At the transition-state theory on optB88-vdW//r2SCAN+rVV10 (no better than guessing on published processes) level, the initial uptake of Mo(CO)6 with no inhibitor on amorphous Si3N4 with NH2 and NH site densities of 4.3 and 4.3 nm⁻², respectively, vs. amorphous SiO2 with an OH site density of 4.1 nm⁻² (precursor supplied at 10 Pa) (remark: r2SCAN+rVV10 missed its lab check on sticking probabilities; first steps on ideal surfaces, not a film's selectivity; one patch of a glass that a learned potential made; the slab has a lower form; this approach missed its lab check on selectivity) shows an orders of magnitude by which the uptake rate on Si3N4 exceeds that on SiO2 at 150 °C of -3.3, an orders of magnitude by which the uptake rate on Si3N4 exceeds that on SiO2 at 250 °C of -2.6 and an orders of magnitude by which the uptake rate on Si3N4 exceeds that on SiO2 at 350 °C of -2.2.